First-principles data

cubic Ti₃InO (Pm3̄m) was studied in HISS (remark: doubtful), where its cell volume per atom equals 15.5 Å³/atom.
Within hybrid DFT (HSE06), monoclinic In₂AlGaS₄ (C2) is found to have a computed VBM–CBM gap of 1.63 eV.
monoclinic MnTe₅ (P2/m) was studied in MS1, where its cell volume per atom equals 31.1 Å³/atom.
Within r²SCAN+D3(BJ)-ATM, MgZn5GeO8 (Immm) is found to have a cell volume per atom of 10.1 Å³/atom.
orthorhombic Ba₃SiO (Imma) was studied in MACE-MPA-0 (machine-learned potential), where its minimum optical phonon frequency ω_min at the Γ point (imaginary modes negative) equals -35.64 cm⁻¹.
trigonal InGa₂N₃ (P3m1) was studied in ωB97X, where its computed direct band gap equals 6.275 eV.
Within rVV10, orthorhombic B₂PN (Amm2) is found to have a highest Gamma-point phonon wavenumber of the calculated cell of 1218 cm⁻¹.
Within DFT (PBEsol), orthorhombic CaLa₇Zn₂ (Amm2) is found to have a formation energy from the elements of -0.08 eV per atom.
cubic CdSc₃N (Pm3̄m) was studied in HISS, where its cell volume per atom equals 17.6 Å³/atom.
Within DFT (r2SCAN), monoclinic Ag₂CdSiSSe₃ (Cm) (biaxially strained by -1% in the (001) plane) (remark: without LO-TO splitting) is found to have a highest-frequency Γ mode without LO–TO splitting of 475 cm⁻¹.
rhombohedral HgCdSSe (R3m) was studied in hybrid DFT (HSE06), where its cell volume per atom equals 27.5 Å³/atom.
Within r²SCAN+D3(BJ), hexagonal zirconium disulphide (P6₃mc) (cell parameters taken from SnS₂) is found to have a mean nearest-neighbor separation of 2.561 angstrom and an average nearest-neighbor distance at the 6-coordinate Zr site of 2.561 angstrom.
Within DFT (r2SCAN), cubic palladium diantimonide (Fm3̄m) is found to have a mass density of 8.114 g/cc, a mean nearest-neighbor separation of 2.854 angstrom, a cell parameter a of 6.592 angstrom and an average nearest-neighbor distance at the 8-coordinate Pd site of 2.854 angstrom. Experimentally, PdSb2 (pyrite, Pa-3) has a density of 8.625 g/cm³ (298 K).
monoclinic AgGaSe₂O₈ (C2/m) (-3% biaxial strain parallel to (001), zero out-of-plane strain) was studied in DFT (PBEsol) (remark: without LO-TO splitting), where its highest-frequency Γ mode without LO–TO splitting equals 931 cm⁻¹.
Within DFT (LDA), orthorhombic Ag₂ZnSnS₂Se₂ (Fmm2) is found to have a minimum optical phonon frequency ω_min at the Γ point (imaginary modes negative) of 38.47 cm⁻¹.
Within DFT (PBEsol), InOF (P21/c) (remark: doubtful) is found to have a total (electronic + ionic) dielectric constant of 12.9.
Within hybrid DFT (HSE06), tetragonal BSi₂P (I4̄2d) (cell parameters taken from BSi₂As) is found to have a computed VBM–CBM gap of 1.09 eV.
tetragonal Nb₂RuMo₂ (I4/mmm) was studied in LAK, where its electronic density of states near the Fermi level (within about 0.2 eV) equals 0.669 states/eV per atom.
Within OFR2, As2SO (P-1) is found to have an electronic density of states near the Fermi level (within about 0.4 eV) of 0.162 states/eV per atom.
Within PET-OMAD-S (machine-learned potential), hexagonal Zr₂ZnAl₃ (P6₃/mmc) is found to have a formation energy from the elements of -0.52 eV per atom.
Within optB88-vdW, cubic NiCu₂Zn (Fm3̄m) is found to have a minimum optical phonon frequency ω_min at the Γ point (imaginary modes negative) of 177.6 cm⁻¹.
Within DFT (PBEsol), tetragonal NiPdZn₂As₂ (P4̄m2) is found to have a cell volume per atom of 15.8 Å³/atom.
Cs2RbIrH6 (Fm-3m) was studied in PET-OMAD-S+D3(BJ) (machine-learned potential), where its cell volume per atom equals 16.1 Å³/atom.
monoclinic HfNbMo₂ (Pm) was studied in PET-OMat-S (machine-learned potential), where its minimum optical phonon frequency ω_min at the Γ point (imaginary modes negative) equals 117.1 cm⁻¹.
monoclinic BaPbMgO₂Br₂ (Cm) was studied in r²SCAN+rVV10, where its cell volume per atom equals 22.8 Å³/atom.
Within DFT (PBEsol), Cd4Te3Se (P-43m) is found to have a cell volume per atom of 32.7 Å³/atom.
Within GFN1-xTB (tight binding), rhombohedral Al₄P₂AsSb (R3m) is found to have a cell volume per atom of 22.2 Å³/atom.
Within DFT (r2SCAN), Pb3Si4Ge7 (R3m) is found to have a cell volume per atom of 25.5 Å³/atom.
Within PBEsol on HSE06 bands + spin-orbit coupling, tetragonal TiSiC₂ (P4̄m2) (ε_[110] = -1%, uniaxial) is found to have an orientation-averaged mobility of holes at 300 K of 152.9 cm²/(V s), a hole mobility parallel to the applied stress at 300 K of 79.19 cm²/(V s) and a mean hole mobility transverse to the applied stress at 300 K of 189.8 cm²/(V s).
BaCoSiO6 (P312) was studied in HSE12s (remark: not the ground state), where its cell volume per atom equals 12.7 Å³/atom.
Within DFT (PBEsol), BeHgZnSe3 (Imm2) is found to have an effective mass of electrons of 0.08 m₀.
Within HSEsol+SOC, InSnSb (P3m1) (-1.5% uniaxial strain along [0001]) is found to have a computed VBM–CBM gap of 0.00 eV.